Computed values

- HfVSe₄ (No. 65): PBEsol atomic volume 22.8 Å³ per atom
- Al₃BN₄ (No. 215), (001) plane strained biaxially by +3.6%, remaining dimensions unchanged: PBEsol theoretical bandgap energy 3.00 eV